Simulation summary

compound, case, functional, Bader charge of Zr (average) [e], Bader charge of O (average) [e]
monoclinic (P21/c) ZrO2, "clamped to the polar phase's (011) plane at +3% biaxial strain, in its own lowest orientation", r2SCAN+rVV10, 2.68, -1.34